Calculated properties

| Compound | Space group | Case | Functional | CBM effective mass [m_0] |
|---|---|---|---|---|
| Mg6SSeTe4 | P3m1 | +3.38% shear strain between [0001] and [11-20] | PBEsol+D3 | 0.22 |